Formula	Space group	Case	Functional	Mean atomic volume [Å³/atom]
Zr3PO	R-3	R-3 atomic arrangement with 25% mixed pairs	GGA-PBEsol	16.9